DFT-PBEsol predicts that the (001) face of fcc Ni (thickness t = 15.8 Å) has a total magnetic moment per atom of 0.65 μ_B/atom. DFT-PBE gives the (110) face of half-Heusler MnPtSb (thickness t = 4.4 Å) a total magnetic moment per atom of 1.39 μ_B/atom. DFT-PBE gives the (001) face of Mn2Fe3 (Immm) (thickness t = 6.3 Å) (remark: doubtful) a total magnetic moment per atom of 0.68 μ_B/atom. DFT (LDA) predicts that RhCoNiAl3 (Immm) has a total magnetic moment per atom of 0.00 μ_B/atom. DFT-r2SCAN predicts that a film with its surfaces parallel to the (110) planes of MnZnS2 (thickness ≈ 7 Å, indexed as {100} in the underlying cubic cell, Mg substituted for the outermost Mn) has a total magnetic moment per atom of 0.41 μ_B/atom. PBE+D3(BJ) gives an isolated sheet of HfVTe4 (P2/m) (1 monolayer) a total magnetic moment per atom of 0.25 μ_B/atom. DFT-PBEsol gives Sr2ZrRuO6 (I4/m) a total magnetic moment per atom of 0.20 μ_B/atom. DFT-HSE06 predicts that sidorenkite (Na3MnCPO7) has a total magnetic moment per atom of 0.38 μ_B/atom. DFT (LDA) predicts that alpha-TiCl3 (R-3) has a total magnetic moment per atom of 0.25 μ_B/atom. DFT-HSE06 gives Sb2ScFeO6 (R3m) (remark: not the ground state) a total magnetic moment per atom of 0.50 μ_B/atom. DFT-HSE06 predicts that TiV3O8 (Immm) has a total magnetic moment per atom of 0.25 μ_B/atom. rev-vdW-DF2 predicts that NiIBr (R3m) has a total magnetic moment per atom of 0.67 μ_B/atom. DFT-PBE predicts that the (11-20) face of NiFe (P-6m2) (thickness t = 3.7 Å) has a total magnetic moment per atom of 1.90 μ_B/atom. DFT-PBE predicts that the (11-20) face of NiPd (R-3m) (thickness t = 8.1 Å) has a total magnetic moment per atom of 0.54 μ_B/atom. DFT-PBE predicts that a film with its surfaces parallel to the (110) planes of FeAl (~8 Å thick, outermost Al replaced by Sn) has a total magnetic moment per atom of 1.04 μ_B/atom. DFT-PBE gives spinel Fe2GaO4 a total magnetic moment per atom of 1.29 μ_B/atom. As measured, Fe2GaO4 (Fd-3m) has a saturation moment per atom of 0.667 μB (spinel, slowly cooled). DFT (LDA) predicts that L12 Ni3Fe (Pm-3m) has a total magnetic moment per atom of 1.17 μ_B/atom. In experiments on it, the saturation moment per atom is 1.2 μB (Cu3Au type, 0 K, ordered state). DFT-PBE gives the (001) face of Fe2C (Pnnm) (thickness t = 4.2 Å) a total magnetic moment per atom of 1.35 μ_B/atom. DFT-PBE gives a film with its surfaces parallel to the (010) planes of FeB (~7 Å thick, outermost Fe replaced by Co) (remark: doubtful) a total magnetic moment per atom of 0.37 μ_B/atom. DFT-r2SCAN gives PdPt2Ni12 (C2/m) (remark: doubtful: the cells may be in different spin or electronic states, so their differences needn't come from the stated change) a total magnetic moment per atom of 0.67 μ_B/atom. DFT-PBEsol predicts that the (101) surface of RbFe2As2 (I4/mmm) (7.2 Å film) has a total magnetic moment per atom of 0.63 μ_B/atom. DFT-PBEsol predicts that Mn3MgC (Pm-3m) has a total magnetic moment per atom of 1.09 μ_B/atom. DFT-PBE predicts that the (10-10) surface of hcp Co (P63/mmc) (6.5 Å film) has a total magnetic moment per atom of 1.71 μ_B/atom. DFT-r2SCAN gives CoPtAl2 (P4/mmm) a total magnetic moment per atom of 0.22 μ_B/atom.